Calculated properties

Compound	System	Method	TS distance between the P and As atoms that become bonded [Å]	TS distance between the H and As atoms that become bonded [Å]	TS bond length of the P–H bond that is cleaved [Å]	Lower bound on the magnitude of the imaginary frequency at the transition state [cm^-1]
clean GaAs (111)B substrate with the (2×2) surface structure	reaction PH3(g) → PH2* + H* (dissociative adsorption) at two atoms of one trimer (bare As and bare As), 1.66 nm² supercell	r²SCAN+rVV10	2.68	2.88	1.41	295